Calculated properties

In-Ga-O in the amorphous phase (In:Ga at. ratio 2:1), In atom (bonded to 6 O; 3.49 Å from the defect) at an O vacancy holding one H (charge +1; as H on metal; the missing O was bonded to 1 In and 2 Ga; nearest metals Ga at 1.8 Å, Ga at 2.0 Å, In at 2.6 Å, In at 3.3 Å and In at 3.3 Å) / HSE06 on r2SCAN geometries (remark: such values missed their lab check, which had only other elements; a learned potential made the glass) / C_Q (e²qQ/h) of ¹¹⁵In 268 MHz
In-Zn-O in the amorphous phase (In:Zn at. ratio 5:1), In atom (bonded to 6 O; to 5 O without the defect; 2.90 Å from the defect) at an O vacancy (charge +2; the missing O was bonded to 4 In; nearest metals In at 1.8 Å, In at 2.4 Å, In at 2.9 Å, In at 3.0 Å and Zn at 3.2 Å) / HSE06 on r2SCAN geometries (remark: such values missed their lab check, which had only other elements; a learned potential made the glass) / C_Q (e²qQ/h) of ¹¹⁵In -247 MHz
In-Zn-O in the amorphous phase (In:Zn at. ratio 1:2), In atom (with a share of the trapped electrons; neighbours O at 2.15, 2.16, 2.21, 2.34 and 2.35 Å; nearest metal In at 2.86 Å; 2.86 Å from the defect) at interstitial H (charge -1; as a hydroxyl; nearest metals Zn at 2.2 Å, Zn at 2.2 Å, Zn at 2.6 Å, In at 2.7 Å and In at 2.9 Å) / LAK on r2SCAN geometries (remark: such values missed their lab check, which had only other elements; a learned potential made the glass; it may ionize in a larger cell; metals trap two of the electrons, and in HSE06 such forms are almost never as stable as charge +1) / C_Q (e²qQ/h) of ¹¹⁵In 119 MHz / quadrupole asymmetry parameter η 0.35
amorphous In-Ga-Zn-O (In:Ga:Zn = 10:1:1), In atom (bonded to 6 O; 3.72 Å from the defect) at interstitial H (charge -1; as a hydroxyl; nearest metals In at 2.5 Å, In at 2.7 Å, In at 2.8 Å, Ga at 2.8 Å and Ga at 2.9 Å) / r²SCAN (remark: such values missed their lab check, which had only other elements; a learned potential made the glass; it may ionize in a larger cell; metals trap two of the electrons, and in HSE06 such forms are almost never as stable as charge +1) / C_Q (e²qQ/h) of ¹¹⁵In 141 MHz / quadrupole asymmetry parameter η 0.88
amorphous In-Ga-Zn oxide (In:Ga:Zn = 3:1:1), In atom (bonded to 5 O at 2.06 to 2.28 Å), defect-free, quenched sample 6 / LAK on r2SCAN geometries (remark: such values missed their lab check, which had only other elements; a learned potential made the glass) / C_Q (e²qQ/h) of ¹¹⁵In -298 MHz
amorphous In-Ga-Zn-O (In:Ga:Zn = 3:2:1), In atom (bonded to 4 O at 2.04 to 2.13 Å), defect-free, quenched sample 5 / r2SCAN with semicore states (remark: such values missed their lab check, which had only other elements; a learned potential made the glass) / C_Q (e²qQ/h) of ¹¹⁵In 286 MHz
amorphous In-Ga-Zn-O (In:Ga:Zn = 2:1:3), In atom (bonded to 6 O at 2.10 to 2.37 Å), defect-free, quenched sample 3 / r2SCAN with semicore states (remark: such values missed their lab check, which had only other elements; a learned potential made the glass; the sign means little, as η is near 1) / C_Q (e²qQ/h) of ¹¹⁵In 211 MHz
a-InGaZnO4 obtained at a quenching rate of 3 K ps⁻¹, In atom (bonded to 5 O at 2.05 to 2.36 Å), defect-free, quenched sample 6 / r2SCAN with semicore states (remark: such values missed their lab check, which had only other elements; a learned potential made the glass) / C_Q (e²qQ/h) of ¹¹⁵In 212 MHz
amorphous In-Ga-Zn-O (In:Ga:Zn = 2:1:2), In atom (bonded to 5 O at 2.10 to 2.18 Å), defect-free, quenched sample 7 / LAK on r2SCAN geometries (remark: such values missed their lab check, which had only other elements; a learned potential made the glass) / C_Q (e²qQ/h) of ¹¹⁵In 159 MHz
non-crystalline In2O3, In atom (bonded to 5 O; 3.80 Å from the defect) at an O vacancy holding one H (charge +1; as H on metal; the missing O was bonded to 4 In; nearest metals In at 2.3 Å, In at 2.4 Å, In at 2.5 Å, In at 2.5 Å and In at 3.0 Å) / r²SCAN (remark: such values missed their lab check, which had only other elements; a learned potential made the glass) / C_Q (e²qQ/h) of ¹¹⁵In 188 MHz / quadrupole asymmetry parameter η 0.48
In-Zn-O in the amorphous phase (In:Zn at. ratio 2:1), In atom (bonded to 6 O; 3.47 Å from the defect) at interstitial H (charge -1; as H on metal; nearest metals In at 1.8 Å, In at 2.0 Å, Zn at 2.9 Å, Zn at 3.1 Å and In at 3.4 Å) / HSE06 on r2SCAN geometries (remark: such values missed their lab check, which had only other elements; a learned potential made the glass; usually not the lowest form at this charge; the sign means little, as η is near 1) / C_Q (e²qQ/h) of ¹¹⁵In -227 MHz
In-Ga-O in the amorphous phase (In:Ga at. ratio 3:1), In atom (bonded to 6 O at 2.09 to 2.40 Å), defect-free, quenched sample 7 / r2SCAN with semicore states (remark: such values missed their lab check, which had only other elements; a learned potential made the glass; the sign means little, as η is near 1) / C_Q (e²qQ/h) of ¹¹⁵In -258 MHz
amorphous In-Ga oxide (In:Ga = 1:2), In atom (bonded to 6 O; 2.61 Å from the defect) at interstitial H (charge -1; as a hydroxyl; nearest metals Ga at 2.5 Å, In at 2.6 Å, Ga at 2.8 Å, In at 2.9 Å and Ga at 2.9 Å) / LAK on r2SCAN geometries (remark: such values missed their lab check, which had only other elements; a learned potential made the glass; metals trap two of the electrons, and in HSE06 such forms are almost never as stable as charge +1; includes a lasting rearrangement of the glass; the sign means little, as η is near 1) / C_Q (e²qQ/h) of ¹¹⁵In -130 MHz
In-Ga-O in the amorphous phase (In:Ga at. ratio 1:5), In atom (bonded to 6 O; to 5 O without the defect; 3.19 Å from the defect) at interstitial H (charge -1; as a hydroxyl; nearest metals Ga at 2.4 Å, Ga at 2.7 Å, In at 2.7 Å, Ga at 2.8 Å and In at 3.2 Å) / r²SCAN (remark: such values missed their lab check, which had only other elements; a learned potential made the glass; it may ionize in a larger cell; metals trap two of the electrons, and in HSE06 such forms are almost never as stable as charge +1) / C_Q (e²qQ/h) of ¹¹⁵In 256 MHz / quadrupole asymmetry parameter η 0.88